Calculated properties

At the ωB97M-V//r2SCAN+rVV10 with a CCSD(T) cluster correction level, the reaction CH3(g) + H* → CH4(g) (abstraction by a radical) at a surface Si atom on 4H-SiC(0001):H (0.98 nm² cell) (remark: not checked against measurements) shows an adsorption energy before reaction (negative if bound) of -0.10 eV, a reaction energy from separated reactants to separated products of -0.72 eV, an E_rxn with the gaseous product still adsorbed, relative to the separated reactants of -0.82 eV and an energy required to desorb the gaseous product of 0.11 eV.
At the ωB97M-V/SMD//B3LYP-D4 with no outer waters level, [TiO(NH₃)(H₂O)₄]²⁺(aq) (octahedral, singlet) shows an ε_HOMO of -12.166 eV, an E_LUMO (possibly a diffuse state) of -0.048 eV, a continuum solvation energy of -948.2 kJ/mol and an electric dipole moment μ (centre-of-mass origin) of 9.86 D.
At the DFT-HSE06 level, the N-N pair (NO–NO) in Ga1 In1 O4 Zn1 (P2/m, no. 10) (Ga and Zn ordered in rows, charge +3, spin 1/2, on the O site with 2 Ga and 2 Zn at a mean 1.99 Å and the O site with 1 Ga and 3 In at a mean 2.15 Å, about Cs symmetry, nucleus: Ga with 3 O at 1.80 to 1.83 Å and 1 N at 1.98 Å, 2.47 Å from the atom with the most spin) shows an atomic spin population (Voronoi partitioning) of 0.050 electrons, a Ns↑ − Ns↓ in the atom's PAW sphere of 0.016 electrons, a p-orbital spin population in the atom's PAW sphere of 0.036 electrons and a d-orbital spin population in the atom's PAW sphere of 0.012 electrons.
According to PBE0-D3(BJ)//ωB97X-D3(BJ), the gas-phase dissociation Si(allyl)(OMe)3 → Si(OMe)3 + allyl (remark: not checked against measurements) has a BDE at 0 K of 3.25 eV.
According to DFT-HSE06, C on Al's site in alpha-Al2O3 (R-3c) (charge +3, spin 1, about C1 symmetry, nucleus: Al with 6 O at 1.83 to 1.99 Å, 1.85 Å from the atom with the most spin) (remark: the isotropic part lacks core polarization) has a ²⁷Al principal hyperfine constant Aii (smallest in magnitude) of -13.0 MHz, an aluminum-27 A-tensor principal value ranked second by magnitude of -14.6 MHz and an aluminum-27 A-tensor principal value with the largest magnitude of -15.2 MHz.
According to LC-ωPBE-D3(BJ)/SMD//B3LYP-D4, Si–Si bond breaking by F⁻ attack on SiH₂(OH)-Si(OH)₃ in water (cluster model for Si) (3 further explicit waters, etchant at 1 mol/L, associative path) (remark: this method missed its lab check; the vibrations don't confirm a saddle) has a G(TS1) − G(separated reactants) for Si–F formation at 25 °C of 41.8 kJ/mol.
At the B3LYP-D4/C-PCM level, the aqueous cleavage of the Si-N bond of Si(NHSiH3)2(OH)-NHSiH3 (a cluster model of silicon nitride) by water (helped by NH4⁺) (3 further explicit waters, etchant at 1 mol/L, associative path) (remark: this method missed its lab check; ωB97M-V's Si-N barriers are far below those from measured etch rates) shows a Gibbs free energy rise ΔG (25 °C, between the two barrier-defining points of ωB97M-V) of 94.7 kJ/mol.
According to DFT-r2SCAN, a Ga atom (bonded to 4 O at 1.79 to 1.86 Å) in amorphous gallium zinc oxide with an atomic Ga:Zn ratio of 1:2 (defect-free, quenched sample 2) (remark: such values missed their lab check; a learned potential made the glass) has a ⁷¹Ga quadrupolar coupling constant C_Q of -11.7 MHz and an electric-field-gradient (EFG) asymmetry η of 0.26.
According to r2SCAN + Boltzmann transport with a constant mean free path, As2 Ca1 Ru2 (I4/mmm, no. 139) (r2SCAN structure) (remark: this method missed its lab check; the bands' parts of the mean Hall coefficient nearly cancel, so unequal scattering could change even its sign) has a low-field ordinary Hall constant at 295 K for a field applied along the a direction (positive if hole-like) of 2.57 ×10⁻¹⁰ m³/C, a weak-field ordinary Hall constant at 295 K for a c-axis field (positive if hole-like) of -4.45 ×10⁻¹⁰ m³/C and a low-field ordinary Hall constant at 295 K, averaged over field directions (positive if hole-like) of 0.233 ×10⁻¹⁰ m³/C.
At the r2SCAN+rVV10 level, a free-standing (110) slab of monoclinic (P21/c) ZrO₂ with 8 cation layers (at -1.5% biaxial strain, bare) (remark: not checked against measurements) shows an average bond length of 2-fold coordinated surface O of 1.98 Å, a mean net Bader charge of surface O coordinated to 2 metal atoms of -1.25 e, an average bond length of 3-fold coordinated surface O of 2.10 Å and a mean net Bader charge of surface O coordinated to 3 metal atoms of -1.31 e.
At the rev-vdW-DF2 level, the reaction W(CH3C(CH2)(CH3)N)* → W* + CH3C(CH2)(CH3)N* on Si-terminated tetragonal WSi2(112) (remark: this method puts whole depositions too far uphill) shows a reaction energy relative to isolated adsorbed species, without coadsorbate interactions of 0.52 eV.
According to r2SCAN+rVV10//rev-vdW-DF2, Ta((CH3)3CN)(NH) adsorbed on N-terminated ε-TaN(10-11) (remark: the same calculation in rev-vdW-DF2 missed its lab check) has a ΔEf [Ta(s), CH₄(g), NH₃(g), H₂(g) reference] of 0.27 eV.